DFT results

According to r2SCAN meta-GGA, cubic ordered Sr0.5Ca0.5Rh2 in F-43m has an energy relative to the most stable decomposition products of 18 meV atom⁻¹.
At the r2SCAN meta-GGA level, monoclinic Mg2TaN3 in C2/c shows a highest zone-centre vibrational wavenumber excluding the longitudinal-optical (LO) shift of 763 cm⁻¹.
At the r2SCAN+rVV10 level, cubic LaH3 shows a theoretical minimum direct energy gap of 0.24 eV. As measured, it has an optical gap of 1.87 eV.
According to HSE06 hybrid DFT, tetragonal BaMgSnSe4 in I-4 has a theoretical minimum direct energy gap of 2.73 eV.